First-principles data

With DFT-PBEsol, we obtain for cubic In<sub>3</sub>BN<sub>4</sub> in No. 215 a G<sub>H</sub> of 79.79 GPa, a VRH-averaged elastic modulus E of 207.4 GPa, a frequency of the highest optical mode at Γ in the computed cell of 684.8 cm⁻¹, an energy relative to the composition-weighted average of BN and InN in their F-43m forms of 298.7 meV atom⁻¹, a Poisson's ratio (Voigt–Reuss–Hill average) of 0.300 and a speed of sound (longitudinal, polycrystalline) of 6.366 km s⁻¹.
With DFT (LDA), we obtain for cubic B<sub>4</sub>As<sub>3</sub>N in No. 215 a G<sub>H</sub> of 153.8 GPa, a VRH-averaged elastic modulus E of 358.2 GPa, a frequency of the highest optical mode at Γ in the computed cell of 819.0 cm⁻¹, an energy relative to the composition-weighted average of BN and BAs in their F-43m forms of 450.2 meV atom⁻¹, a Poisson's ratio (Voigt–Reuss–Hill average) of 0.164 and a theoretical Vickers hardness (H<sub>v</sub>, empirical model) of 23.23 GPa.
With PET-MAD-S 1.6 (machine-learned potential), we obtain for Ag2CuSn in I-4m2 (remark: doubtful: it relaxed to a cell whose proportions differ from the given one's by over 8%) a G<sub>H</sub> of 15.53 GPa, a VRH-averaged elastic modulus E of 44.10 GPa, a C11 of 122.6 GPa, a C12 of 61.65 GPa, a C13 of 89.92 GPa and a C33 of 99.71 GPa.
Experiment gives CdS (hexagonal, P63mc) a shear modulus of 15 GPa (polycrystal, 293 K) and a Young's modulus of 42 GPa (293 K, polycrystal average from single-crystal data). Calculations on zinc blende CdS with AM05 yield a G<sub>H</sub> of 18.79 GPa, a VRH-averaged elastic modulus E of 50.93 GPa, a C11 of 72.52 GPa, a C12 of 51.46 GPa and a C44 of 27.69 GPa.